Calculations on ordered Sn₀.₁₂₅Ge₀.₇₅Si₀.₁₂₅ (I4̄) with GW (G0W0@r2SCAN) yield a calculated max. energy gap near EF of 0.802 eV and a calculated HOMO-LUMO gap of 0.802 eV.
Calculations on CsSrBr₃ (cesium strontium bromide) (R3̄) with HSE06 yield a calculated max. energy gap near EF of 5.662 eV and a calculated HOMO-LUMO gap of 5.662 eV.